Q: What does LAK give for MgY₂O₄ [#139] (remark: doubtful: it includes the strain energy of another functional's geometry)?
A: The E_f is -3.5 eV per atom.